Calculated properties

Compound  Symmetry  Functional  Density of states within about 0.2 eV of the Fermi level [states/eV per atom]
Hf<sub>2</sub>Zr<sub>3</sub>N<sub>4</sub>  P-3m1, #164  LDA  0.521